1. CrAlP (space group I4mm): r2SCAN+rVV10 calculated E_gap 0.14 eV
2. Rb4Mg3Hg3Te8 (space group C2): HSE06 calculated E_gap 2.44 eV
3. coesite (SiO2) (space group C2/c): GW (G0W0 from r2SCAN) calculated E_gap 9.54 eV [expt.: SiO2 (phase not stated): band gap 8.95 eV]
4. GaSi4C4N (space group R3m): DD-r2SCANH with spin-orbit coupling calculated E_gap 3.26 eV
5. MgHf9Ga2Sb4 (space group I-42m): HSE06 calculated E_gap 0.00 eV
6. Na2Mg3Te4 (space group Pm): r2SCAN calculated E_gap 2.76 eV
7. MgNb2O4 (space group R3m): G0W0 with spin-orbit coupling calculated E_gap 1.18 eV
8. MgGe3N4 (space group P2_12_12_1): HSE06 calculated E_gap 2.96 eV